First-principles data

Crystal, System, Method, Remark, Result
N2H4(ads) → NH2NH(ads) + H(ads) on chd-precovered (1.3 nm⁻²) Ru(0001), "1.59 nm² cell, chd: 1,3-cyclohexadiene", harmonic transition-state theory on rev-vdW-DF2, this method missed its lab check on clean surfaces' barriers; the search may have missed a lower arrangement of the layer, "base-10 logarithm of the forward reaction rate constant in s⁻¹ at 200 °C 7.5; base-10 logarithm of the forward reaction rate constant in s⁻¹ at 300 °C 8.6; base-10 logarithm of the forward reaction rate constant in s⁻¹ at 400 °C 9.3; log10(k_rev/s⁻¹) at 300 °C, per site at unit coverages 0.6"
the reaction Si2H6* → SiH3SiH2* + H* on Rh(211) precovered with 1.7 hfac per nm², "1.78 nm² cell, hfac: hexafluoroacetylacetonate", harmonic transition-state theory on r2SCAN+rVV10//rev-vdW-DF2, "the same calculation in rev-vdW-DF2 missed its lab check on clean surfaces' barriers; an adsorbed state may be short-lived; only a state on top of the layer, and a chemisorbed one may have been missed; it may split as it lands; the layer has a lower arrangement that the search missed; the search may have missed a lower arrangement of the layer; the saddle is mainly another motion than the bond's breaking; the slab's lower magnetic state isn't used", base-10 logarithm of the forward reaction rate constant in s⁻¹ at 200 °C 10.9; base-10 logarithm of the forward reaction rate constant in s⁻¹ at 300 °C 10.9; base-10 logarithm of the forward reaction rate constant in s⁻¹ at 400 °C 10.9
CH3CH2I* → CH3CHI* + H* on Mo(110) precovered with 10.7 CO/nm², surface cell area 1.12 nm², harmonic transition-state theory on r2SCAN+rVV10//rev-vdW-DF2, the same calculation in rev-vdW-DF2 missed its lab check on clean surfaces' barriers, base-10 logarithm of the forward reaction rate constant in s⁻¹ at 200 °C -2.8; base-10 logarithm of the forward reaction rate constant in s⁻¹ at 300 °C -0.2; base-10 logarithm of the forward reaction rate constant in s⁻¹ at 400 °C 1.6; decadic logarithm of the reactive sticking coefficient at 300 °C in the absence of blocking by the layer -12.0
elementary step CH2C(C)OH* + * → CHC(C)OH* + H* on Ir(100), -, harmonic transition-state theory on r2SCAN+rVV10//rev-vdW-DF2, the same calculation in rev-vdW-DF2 missed its lab check on barriers, "base-10 logarithm of the forward reaction rate constant in s⁻¹ at 200 °C 8.4; base-10 logarithm of the forward reaction rate constant in s⁻¹ at 300 °C 9.2; base-10 logarithm of the forward reaction rate constant in s⁻¹ at 400 °C 9.7; log10(k_rev/s⁻¹) at 300 °C, per site at unit coverages 5.4"